Computed values

According to HSE06, Sn4Si3GeSe12 (#1) (remark: doubtful: it includes the strain energy of another functional's geometry) has a mixing energy relative to SnGeSe3 and SnSiSe3 in the P21/c structure of 3.097 meV per atom.